[r²SCAN] an extra Co atom in amorphous Na2Si2O5, charge +2, mean over cells' lowest sites (remark: a learned potential made the glass): QB(Co) = 1.30 e, total spin magnetic moment = 3 μ_B
[r²SCAN on r²SCAN+rVV10 geometries] bare Mo(110), Co atom (in C5H5Co; bonded to 5 C, and to 4 Mo of the surface) of the adsorbed product of the step CoCp2 → Co(C5H5)* + C5H5*, coverage 0.89 per nm² (remark: the product may have lower forms): atoms-in-molecules (AIM) charge on Co in the ground state = -0.15 e, q_Bader(Co) with the core hole (hole charge included) = -0.14 e, increase in the adsorbate's Bader electron population with the core hole (an overestimate of the charge transfer) = 0.96
[r²SCAN on r²SCAN+rVV10 geometries] bare Co(0001) slab, surface Co atom (bonded to 9 Co, and to Cl of the adsorbate; 0.1 Å above the adsorbate-free surface's top heavy atom; one of 9 alike) beside reacted PCl3 (split into P (on Co) and 3 × Cl (on Co)), 1.19 nm⁻² coverage (remark: other products may be lower): atoms-in-molecules (AIM) charge on Co in the ground state = 0.13 e, q_Bader(Co) with the core hole (hole charge included) = 0.01 e, ground-state μ_spin(Co) = 1.84 μ_B, Co local magnetic moment (spin part, with core hole) = 0.52 μ_B, spread of the Co 2p3/2 initial-state shifts across like atoms (highest minus lowest) = 0.10 eV
[r²SCAN on r²SCAN+rVV10 geometries] α-cristobalite SiO2(101) slab with single (Q3) silanols at a coverage of 4.9 nm⁻², Co atom (in C8H17CoN2; bonded to 2 N, and to 2 O of the surface) of the adsorbed product of the step O-H* + Co(iPr-amd)2 → O-Co(iPr-amd)* + HiPr-amd (iPr-amd = N,N'-diisopropylacetamidinato), 0.61 nm⁻² coverage (remark: the product may have lower forms): atoms-in-molecules (AIM) charge on Co in the ground state = 1.23 e, ground-state μ_spin(Co) = 2.63 μ_B
[r²SCAN] HfB2 (P6/mmm), Co migration by the vacancy mechanism, on Hf's site, paired with a vacancy of Hf: Bader charge on Co in the most stable configuration = 0.69 e, magnetic moment of Co in the lowest-energy state = 2.04 μ_B, defect relaxation volume in the ground state = -6.8 Å3, d_min(Co-B) in the lowest-energy configuration = 2.39 Å, d_min(Co-Hf) in the lowest-energy configuration = 3.01 Å
[r²SCAN on r²SCAN+rVV10 geometries] bare Pd(111) slab, Co atom (in C6H5CoO; bonded to 6 C, and to 2 Pd of the surface) of the adsorbed product of the step CoCp(CO)2 → Co(C5H5)(CO)* + CO*, 0.95 nm⁻² coverage (remark: may be in another magnetic state; the product may have lower forms): atoms-in-molecules (AIM) charge on Co in the ground state = 0.58 e, q_Bader(Co) with the core hole (hole charge included) = 0.42 e, increase in the adsorbate's Bader electron population with the core hole (an overestimate of the charge transfer) = 1.09
[r²SCAN on r²SCAN+rVV10 geometries] Ir(111) slab with a p(2×2) array of O adatoms in threefold fcc positions (¼ monolayer), Co atom (bonded to 3 C and N, and to 2 Ir of the surface) of intact adsorbed Co(CO)3(NO), 0.98 nm⁻² coverage (remark: partly dissociated, with a bond stretched by over 18%; at best metastable, as a reacted form is lower): atoms-in-molecules (AIM) charge on Co in the ground state = 0.68 e, q_Bader(Co) with the core hole (hole charge included) = 0.48 e, increase in the adsorbate's Bader electron population with the core hole (an overestimate of the charge transfer) = 1.02
[r²SCAN] OsAl (Pm-3m), Co diffusing by the vacancy mechanism, Os-site substitutional–vacancy pair, vacancy also on the Os site: Bader charge on Co in the most stable configuration = -1.09 e, magnetic moment of Co in the lowest-energy state = 0.63 μ_B, defect relaxation volume in the ground state = -4.7 Å3, d_min(Co-Al) in the lowest-energy configuration = 2.54 Å, d_min(Co-Os) in the lowest-energy configuration = 2.96 Å
[r²SCAN] Mo3Al (Pm-3n), Co diffusing by the vacancy mechanism, Mo-site substitutional–vacancy pair, vacancy also on the Mo site: Bader charge on Co in the most stable configuration = -0.66 e, magnetic moment of Co in the lowest-energy state = 1.27 μ_B, defect relaxation volume in the ground state = -8.0 Å3, d_min(Co-Mo) in the lowest-energy configuration = 2.47 Å, d_min(Co-Al) in the lowest-energy configuration = 2.64 Å
[r²SCAN] a-SiOC with 9% C and no H, with a single Co interstitial, charge state +1, averaged over cells (remark: the glass is a bond-switching model): Bader charge of Co at the highest-energy point of the migration path = 0.85 e, net spin moment at the migration saddle point = 2 μ_B, first-neighbor distance of Co at the saddle point for migration = 2.08 Å, strain energy of the glass at the transition state of migration = 0.49 eV
[r²SCAN on r²SCAN+rVV10 geometries] adsorbate-free CoSi2(111) cut to expose an intact Si-Co-Si sandwich layer, surface Co atom (bonded to 7 Si, and to In of the adsorbate; 0.6 Å below the adsorbate-free surface's top heavy atom) beside intact adsorbed InMe3, 0.91 nm⁻² coverage (remark: at best metastable, as a reacted form is lower): atoms-in-molecules (AIM) charge on Co in the ground state = -1.18 e, q_Bader(Co) with the core hole (hole charge included) = -0.87 e
[r²SCAN] extra Co in BPSG doped at 3 B and 2 P per 14 Si, charge state 0, averaged over cells (remark: the glass is a bond-switching model): Bader charge of Co at the start of migration = 1.39 e, total spin moment at the initial state (IS) of the hop = 3 μ_B, nearest-neighbor distance of Co in the initial state of migration = 1.87 Å, E_strain of the glass (initial state of migration) = 6.84 eV